formula & space group & system & theory & remark & result \\
\hline
PtBeS$_2$ & P4$_2$/mmc & carriers: both & a model fitted to full electron-phonon transport (PBEsol, on bands fitted to HSE06's, with spin-orbit coupling) & - & best power factor with electrons, as a mean over directions, by a model fitted to full matrix elements 52 μW/(cm K²); best power factor with holes, as a mean over directions, by a model fitted to full matrix elements 29 μW/(cm K²) \\
2H-MoS$_2$ & P6$_3$/mmc & carriers: electrons & a model fitted to full electron-phonon transport (PBEsol, on bands fitted to HSE06's, with spin-orbit coupling) & - & best power factor with electrons, as a mean over directions, by a model fitted to full matrix elements 59 μW/(cm K²) \\
chalcopyrite SnMgSb$_2$ & - & carriers: electrons & a model fitted to full electron-phonon transport (PBEsol, on bands fitted to HSE06's, with spin-orbit coupling) & - & best power factor with electrons, as a mean over directions, by a model fitted to full matrix elements 27 μW/(cm K²) \\
MoWS$_4$ & Pmma & carriers: electrons & a model fitted to full electron-phonon transport (PBEsol, on bands fitted to HSE06's, with spin-orbit coupling) & - & best power factor with electrons, as a mean over directions, by a model fitted to full matrix elements 6.3 μW/(cm K²) \\
CaSrO$_2$ & P4/mmm & - & a model fitted to full electron-phonon transport (PBEsol, on bands fitted to HSE06's) & - & best power factor with electrons, as a mean over directions, by a model fitted to full matrix elements 5.8 μW/(cm K²) \\
β-Ga$_2$O$_3$ & - & carriers: electrons & a model fitted to full electron-phonon transport (PBEsol, on bands fitted to HSE06's) & not converged & best power factor with electrons, as a mean over directions, by a model fitted to full matrix elements 4.4 μW/(cm K²) \\
Ag$_2$BaO$_2$ & I4$_1$/amd & carriers: electrons & a model fitted to full electron-phonon transport (PBEsol, on bands fitted to HSE06's) & - & best power factor with electrons, as a mean over directions, by a model fitted to full matrix elements 3.2 μW/(cm K²) \\
AlBP$_2$ & I-42d & carriers: electrons & a model fitted to full electron-phonon transport (PBEsol, on bands fitted to HSE06's) & - & best power factor with electrons, as a mean over directions, by a model fitted to full matrix elements 22 μW/(cm K²) \\
ScAgO$_2$ & P6$_3$/mmc & carriers: electrons & a model fitted to full electron-phonon transport (PBEsol, on bands fitted to HSE06's) & - & best power factor with electrons, as a mean over directions, by a model fitted to full matrix elements 5.8 μW/(cm K²) \\
AlSi$_7$C$_7$N & R3m & carriers: electrons & a model fitted to full electron-phonon transport (PBEsol, on bands fitted to HSE06's) & - & best power factor with electrons, as a mean over directions, by a model fitted to full matrix elements 46 μW/(cm K²) \\